Calculated properties

RPBE//rev-vdW-DF2 gives MoCp(CO)2(NO) adsorbed on Mo(110) precovered with 4.6 H per nm² (1.75 nm² cell) (remark: the same calculation in rev-vdW-DF2 missed its lab check on clean surfaces) a chemisorption or physisorption energy (negative if bound) of -3.42 eV. r²SCAN + transition-state theory with a kT/h prefactor predicts that oxygen vacancy (V_O) in the vicinity of the Si4O5N2/Si(001) interface (1.9 Å into the amorphous Si4O5N2 from interface 1, total charge 0, reaction: Si-Si + H2 → Si-H + H-Si) (remark: one path at one site in one model; not checked against measurements) has a log10 of the zero-point-energy-corrected forward reaction frequency in Hz (s⁻¹) at 125 °C of -9.1, a log10 of the zero-point-energy-corrected forward reaction frequency in Hz (s⁻¹) at 400 °C of 0.1, a log10 k_−1 (k_−1 in s⁻¹, reverse step, ZPE-corrected) at 125 °C of -12.5 and a log10 k_−1 (k_−1 in s⁻¹, reverse step, ZPE-corrected) at 400 °C of -1.9. r²SCAN ΔSCF on r²SCAN+rVV10 geometries predicts that an F atom (in C2H6FSi; bonded to Si, and to Ru of the surface) of reacted SiMe3F (split into C2H6FSi (on Ru) and CH3 (on Ru)) on bare Ru(0001) (coverage 0.99 per nm²) (remark: not checked against measurements; other products may be lower) has a core-level F 1s binding-energy shift (relative to F bonded to Si in gaseous SiMe3F, after adding the adsorbate-free surface's work function) of -1.61 eV, an initial-state part of the F 1s shift (relative to F bonded to Si in gaseous SiMe3F, after adding the adsorbate-free surface's work function) of 1.62 eV and a final-state (screening) part of the F 1s shift (relative to F bonded to Si in gaseous SiMe3F, after adding the adsorbate-free surface's work function) of -3.23 eV. r²SCAN predicts that an O atom (bonded to 3 In and 1 Zn at 2.11 to 2.19 Å) in amorphous indium gallium zinc oxide with an atomic ratio of In:Ga:Zn = 4:1:1 (pristine structure from quench run 1) (remark: such values missed their lab check; a learned potential made the glass; the sign means little, as η is near 1) has a ¹⁷O quadrupolar coupling constant C_Q of 1.82 MHz and an EFG asymmetry parameter η of 0.98. r²SCAN+rVV10 predicts that the etch step (*Si)(*SiH)2SiH + HF(g) + NH3(g) → (*Si)(*SiH)2SiF + H2(g) + NH3(g) (HF replacing H, with NH3 as the proton's relay) on (110) surface of silicon with every outermost atom terminated by a single hydrogen atom (1.25 nm² slab model) has a Δμ⊥ per cell (initial surface → TS, outward positive) of 0.84 e Å, a Hirshfeld charge at the saddle point on the Si atom taking part in the reaction of 0.13 e, a Hirshfeld charge at the saddle point on the F atom taking part in the reaction of -0.22 e, a Hirshfeld charge at the saddle point on the N atom taking part in the reaction of -0.08 e and a change in perpendicular dipole moment per cell from the starting surface to the end of the step (positive towards the vacuum, any evolved gas removed) of -0.10 e Å. r²SCAN+rVV10 predicts that a near-interface Ge dangling bond backed by three Ge, GeO2 on Ge(001), model 2 (2.3 Å into the Ge from interface 1, total charge 0, reaction: Ge• + H2 → Ge-H + H) (remark: one path at one site in one model; the released atom ends up bonded, not free; not checked against measurements) has an energy of the initial state with respect to the neutral dangling bond plus free H2 of -0.03 eV, a ΔETS vs. DB⁰ + H2(g) of 1.09 eV and a ΔE_rxn (separated reactants → separated products) of 1.49 eV. r²SCAN-D4//ωB97X-D3(BJ) predicts that gaseous Fe(OAc)2 (name: bis(acetato)iron) (remark: not checked against measurements) has an IP_vert of 7.93 eV, an adiabatic ionization potential of 7.48 eV, an electron affinity (vertical) of 0.53 eV, an AEA with rearrangement upon electron attachment of 0.98 eV and a vertical detachment energy of the isomerized anion of 2.17 eV. r²SCAN+rVV10 gives a bilayer of WSSe (Se-W-S from the bottom) on WSSe (S-W-Se from the bottom) midway between AbA BcB and AbA CaC stacking (planes listed from the bottom, A/B/C for anions, doped via symmetric top and back gates, Fermi-Dirac smearing of 300 K, atomic coordinates frozen) (remark: not checked against measurements) an electronic free energy relative to AbA BcB stacking at an electron density of 3×10¹³ cm⁻² of 12.45 meV per unit cell. r²SCAN on HSE06 geometries predicts that O(N)-P(Si) in beta-N4Si3 (charge +1, spin 1/2, on the N site with 3 Si at a mean 1.73 Å, about Cs symmetry, nucleus: Si with 4 N at 1.70 to 1.78 Å, 2.89 Å from the atom with the most spin, mean of 2 alike) (remark: this charge is never the stable one; the isotropic part lacks core polarization) has an A_iso(²⁹Si) of 3.63 MHz and an axial spin-dipolar term b of the ²⁹Si A-tensor (A∥ = a_iso + 2b) of -0.49 MHz. ωB97M-V/SMD//B3LYP-D4 predicts that the aqueous cleavage of the Si-O bond of Si(OH)3-OC2H5 (a cluster model of deposited SiO2) by F⁻ (with 3 extra explicit water molecules and 1 M etchant, via an associative route) (remark: this method missed its lab check) has a gas-phase ΔEel part of the activation Gibbs energy at 25 °C of -61.5 kJ mol⁻¹, an implicit-solvent correction to the activation free energy at 25 °C of 57.6 kJ mol⁻¹, a ΔZPVE term in ΔG‡ (25 °C) of 12.0 kJ mol⁻¹, a finite-temperature enthalpy correction to the Gibbs free energy barrier (without ZPVE) at 25 °C of -8.4 kJ mol⁻¹ and a −TΔ‡S (25 °C) of 74.8 kJ mol⁻¹. r²SCAN gives interstitial P in amorphous TiN (initially placed in the largest voids and relaxed, averaged over sites) (remark: this method missed its lab check; a learned potential made the glass; some hops don't start from their lowest state; single hops understate the barrier to diffusion) a minimum single-hop barrier of 1.84 eV and an E_sol at the TS of the minimum-barrier hop (vs. bulk P) of 1.30 eV. PBEsol + transition-state theory with r²SCAN vibrations predicts that the Al adatom on Al-terminated D513 Cu2Al3(0001) (as-cleaved surface cell kept, top atoms shifted to the lowest minimum found) (remark: the same calculation in r2SCAN missed its lab check on pure metals' adatoms; this form of the face wouldn't be stable in equilibrium) has a lg D_defect (D in cm²/s, 300 °C) of -8.0. ωB97M-V/SMD//B3LYP-D4 gives the aqueous cleavage of the Si-O bond of SiF3-OSi(OH)3 (a cluster model of SiO2) by H2SO4 (3 further explicit waters, etchant at 1 mol/L, its parts already together, associative path) (remark: this method missed its lab check) a ΔE_elec of TS4 (Si–O cleavage) vs. separated reactants of -19.8 kJ mol⁻¹ and a ΔE_elec of the product complex vs. separated reactants of -38.1 kJ mol⁻¹. r²SCAN+rVV10 predicts that a parallel bilayer of MgCl2 on H-MoTe2 in AbA BcA stacking (sites lettered from the bottom, anions in capitals, strained to a common lattice) (remark: not checked against measurements) has a calculated band gap of 1.13 eV. r²SCAN + T-matrix and Boltzmann transport gives Ta(C) in 3C-CSi (F-43m, cubic) (charge state +1, off-center Ta, free-carrier scattering neglected, defect concentration 1×10²⁰ cm⁻³) (remark: this method missed its lab check on dopants that give free carriers; the defect's scattering is probably a little low) a mean phonon-defect scattering rate τ⁻¹ at a frequency of 2 THz of 5.2 ns⁻¹, a mean phonon-defect scattering rate τ⁻¹ at a frequency of 3 THz of 130 ns⁻¹, a mean phonon-defect scattering rate τ⁻¹ at a frequency of 4 THz of 660 ns⁻¹, a mean phonon-defect scattering rate τ⁻¹ at a frequency of 6 THz of 100 ns⁻¹, a mean phonon-defect scattering rate τ⁻¹ at a frequency of 8 THz of 220 ns⁻¹ and a mean phonon-defect scattering rate τ⁻¹ at a frequency of 12 THz of 160 ns⁻¹. transition-state theory on rev-vdW-DF2//r²SCAN+rVV10 predicts that the ligand transfer F* + CCl4 → Cl* + CFCl3, which hands Cl to a top Zn atom (originally bonded to 4 F and 1 O) on fluorinated wurtzite ZnO (10-10) surface with an F coverage of 11.9 nm⁻² (A = 1.34 nm² per surface cell) (remark: r2SCAN+rVV10 missed its lab check on barriers; a higher saddle may lie on the way; the surface is metastable, as it has a lower form) has a common logarithm of the reaction frequency per free site in s⁻¹ at 150 °C, gas supplied at 1 Torr of -1.8, a common logarithm of the reaction frequency per free site in s⁻¹ at 250 °C, gas supplied at 1 Torr of -1.1, a common logarithm of the reaction frequency per free site in s⁻¹ at 350 °C, gas supplied at 1 Torr of -0.6, a log10(k/s⁻¹) from the adsorbed state at 150 °C of 5.5, a log10(k/s⁻¹) from the adsorbed state at 250 °C of 6.8 and a log10(k/s⁻¹) from the adsorbed state at 350 °C of 7.7. HSE06 on r²SCAN geometries predicts that an O atom (bonded to 3 In; 3.03 Å from the defect) at an O vacancy (charge +2; the missing O was bonded to 2 In and 1 Zn; nearest metals In at 2.1 Å, In at 2.4 Å, Zn at 2.7 Å, Ga at 3.1 Å and Zn at 3.4 Å) in amorphous In-Ga-Zn oxide (In:Ga:Zn = 2:1:2) (remark: such values missed their lab check; a learned potential made the glass) has a ¹⁷O quadrupolar coupling constant C_Q of 5.53 MHz. r²SCAN+rVV10//rev-vdW-DF2 predicts that CH2N on Al/Co-terminated CoAl(110) (remark: the same calculation in rev-vdW-DF2 missed its lab check; the slab's lower magnetic state isn't used) has a ΔE_form with CH4, NH3 and H2 gases as the energy reference of 0.61 eV. PBEsol on r²SCAN+rVV10 geometries predicts that rutile-phase TiO2 containing 2 Al in place of Ti and 1 vacant O site per 24 formula units (lowest arrangement found, stress-free, space group Amm2, the ideal rutile cell's axes a ≤ b) (remark: this method missed its lab check) has an ε∞,aa of 6.56, a high-frequency dielectric constant along b of 6.56 and a high-frequency dielectric constant along c of 7.99. TASK on r²SCAN+rVV10 geometries gives 2H-WSe2 (P63/mmc) doped on the Se site to P/(P + Se) = 6.25% (2.0×10²¹ cm⁻³) (layered bulk, neutral dopants in a periodic supercell, undoped r2SCAN+rVV10 lattice parameters, without SOC) (remark: not checked against measurements) an energy of the conduction valley at 0.25 of the way from K to H relative to the band edge (undoped host) of 0.096 eV, a change on doping in the energy of the conduction valley at 0.25 of the way from K to H relative to the band edge of -0.059 eV, a depth of the valence valley at K below the valence band edge (undoped host) of 0.222 eV and a change on doping in the depth of the valence valley at K below the valence band edge of 0.303 eV. HSE06 on r²SCAN geometries gives an O atom (bonded to 1 Ga and 2 Zn; 3.39 Å from the defect) at an O vacancy holding two H (charge 0; as two H on metals; the missing O was bonded to 3 Ga; nearest metals Ga at 1.6 Å, Ga at 2.1 Å, Ga at 2.8 Å, Ga at 2.9 Å and Zn at 3.3 Å) in a-InGaZnO4 obtained at a quenching rate of 3 K ps⁻¹ (remark: such values missed their lab check; a learned potential made the glass; includes a lasting rearrangement of the glass) a ¹⁷O quadrupolar coupling constant C_Q of -4.61 MHz. r²SCAN+rVV10 predicts that GaN (wurtzite), Ca content 25% and Ge content 25% of cation sites (fully relaxed, single Ga24Ca12Ge12N48 SQS) has a crystal volume per cation-sublattice site of 25.22 Å3, a c/a ratio of 1.588 and an average internal structural parameter u of 0.3834. PBE0-D3(BJ)/SMD//B3LYP-D4 predicts that the wet-etch step in which aqueous OH⁻ breaks the SiF2-Si bond on a Si(100)-like edge of the H-capped Si10 cage (with 3 extra explicit water molecules and 1 M etchant, via an associative route) (remark: this method missed its lab check; the change with temperature is unreliable; rough, as its top isn't a saddle) has a log10 k (Eyring, per bond, k in s⁻¹, 80 °C, 1 M etchant) of 4.5. transition-state theory on rev-vdW-DF2//r²SCAN+rVV10 predicts that the reaction MoO2Cl2 → MoO2Cl* + Cl* at a full inhibitor layer of HCOOH (bound by HCOOH → CHO2* + ½ H2; 5.6 per nm²), less one molecule per cell, on pristine TiN(100) (in-plane cell area 1.78 nm², pressure of the gas 10 Pa) (remark: not checked against measurements; from a constrained structure, not a true saddle; the product can fall back, so it assumes a further step that takes 1 s; with estimated vibrations) has a log10(r_net / s⁻¹) per site at 250 °C, competing reactions neglected of 1.0, a log10(r_net / s⁻¹) per site at 400 °C, competing reactions neglected of -2.3 and a log10(r_net / s⁻¹) per site at 550 °C, competing reactions neglected of -4.4.